DFT results

compound  space group  method  volume [Å^3/atom]
MoN₂Zr  P6̄m2, No. 187  TPSS  13